ScZrRuFe (110) (F-43m), 6.7 Å film | MACE-MPA-0 (machine-learned potential) | surface energy per unit area 1.8 J/m2
CaMgSc$_{4}$O$_{8}$ (R3m), Ag-on-Ca substitution, 1 in 4 | r²SCAN0 | computed highest occupied to lowest unoccupied eigenvalue gap 2.925 eV | total spin magnetic moment of the cell 1 μB | largest local spin magnetic moment μ$_{spin}$ 0.477 μB